First-principles data

With SevenNet-0+D3(BJ) (machine-learned potential), we obtain for NaYOS in Pmm2 a B0 of 44 GPa.